Simulation summary

crystal & symmetry & functional & result \\
\hline
LiEuOs₄P₄ & P4/mmm, tetragonal & r2SCAN & V/N 16.4 A^3/atom \\
Li2Mn5Ga5 & P-3m1 & r2SCAN & net spin moment 0.00 μ_B/atom \\
Ta5MoB4 & Pmmm & PBE & V/N 12.6 A^3/atom \\
IrOsO4 & Pmmm & r2SCAN & V/N 10.6 A^3/atom \\
LiSn & P2/m, monoclinic & PBE & density ρ 5.00 g cm⁻³; decomposition energy (negative if stable) -36 meV per atom; cohesive energy 2.72 eV atom⁻¹; D(E_F) 0.29 per eV per atom \\
monoclinic Na₃Fe₂(PO₄)₃ & C2/c, monoclinic & r²SCAN+U & net spin moment 0.00 μ_B/atom \\
LaTiNbO₆ & P312, trigonal & r2SCAN & V/N 13.5 A^3/atom \\
B2O3 & R3 & DD-r²SCANH & DD-r2SCANH minimum direct gap minus fundamental gap 0.08 eV \\
Co3Rh4Ga & Im-3m & r2SCAN & formation energy from the elements -0.19 eV atom⁻¹ \\
Li₄Mn₂As₃ & C222, orthorhombic & r2SCAN & formation energy from the elements -0.70 eV atom⁻¹ \\
PbSnO₂ & Imma, orthorhombic & r2SCAN & high-frequency dielectric constant ε_∞ (r2SCAN) 6.58 \\
NiRu₂B₂ & P4/mbm, tetragonal & r2SCAN & bulk modulus B 331 GPa \\